According to r2SCAN on HSE06 geometries, Ni_Ti in anatase (TiO2) (charge +2, spin 1, about C2 symmetry, nucleus: Ti with 6 O at 1.87 to 2.37 Å, 2.37 Å from the atom with the most spin, mean of 2 alike) (remark: not checked against measurements; a lower, rearranged state exists) has an e²qQ/h of ⁴⁷Ti of 32.6 MHz.